## ordered ZnTe0.5S0.5 (P-4m2, no. 115)
r2SCAN+rVV10 results
mass per unit volume: 5.13 g/cm3
energy relative to competing phases: 66 meV/atom
cohesive energy: 2.92 eV atom⁻¹

## Ti2TaC2 (C2/c, no. 15)
the Boltzmann equation for a metal (r2SCAN, scaled by Ziman's formula, with PBEsol's spin-orbit correction) results
ρ_ph(77 K) from Ziman's formula (r2SCAN, with any SOC correction): 2.11 μΩ·cm

## ScGeSi (Cmcm, no. 63)
r2SCAN, harmonic results
single-axis r.m.s. atomic displacement √⟨u²⟩ of Ge at T = 298 K (r2SCAN meta-GGA): 0.0843 Å

## Mg7SiN6 (011) surface (Ibam, no. 72)
r²SCAN results
surface energy σ: 1.64 J m⁻²